Calculated properties

[r2SCAN] RuZnLaSrO6 (Pc): closest Ru–O contact distance = 1.94 Å, closest Zn–O contact distance = 2.07 Å, closest La–O contact distance = 2.42 Å, closest Sr–O contact distance = 2.49 Å
[r2SCAN] Zr3Co8Zn (R3m): shortest Co–Co bond length = 2.41 Å, closest Zr–Co contact distance = 2.74 Å, closest Co–Zn contact distance = 2.76 Å
[r2SCAN] HfSb (Cmcm): closest Hf–Sb contact distance = 2.82 Å
[r2SCAN] Ti4Ta2In3N3 (C2/c): closest Ti–N contact distance = 2.09 Å, closest Ta–N contact distance = 2.12 Å, closest Ti–In contact distance = 2.98 Å
[r2SCAN+U] Ba2Fe3O8 (P-1): closest Fe–O contact distance = 1.78 Å, closest Ba–O contact distance = 2.62 Å
[r2SCAN] YRuIrP2 (I-4m2): shortest P–P bond length = 2.29 Å, closest Ir–P contact distance = 2.37 Å, closest Ru–P contact distance = 2.37 Å, closest Y–P contact distance = 3.05 Å
[r2SCAN+U] Na2Cr(CO3)(PO4) (P21/m): closest C–O contact distance = 1.24 Å, closest P–O contact distance = 1.53 Å, closest Cr–O contact distance = 1.99 Å, closest Na–O contact distance = 2.24 Å
[r2SCAN] Pt2RhFe (P4/mmm): closest Fe–Rh contact distance = 2.71 Å, shortest Pt–Pt bond length = 2.71 Å